{"compound": "β-Si3N4(0001) with 6.0 NH2 and 6.0 NH per nm²", "system": "etch step (*N)2(*NH)SiF + HF(g) + HF(g) → (*N)2SiF2···*NH2 + HF(g) (HF adding across the Si-N back bond (to *NH), with a second HF as the proton's relay), 1.50 nm² cell", "method": "r2SCAN+rVV10", "bond distance of the new Si–F bond in the final state [Å]": 1.70, "bond distance of the new N–H bond in the final state [Å]": 1.05}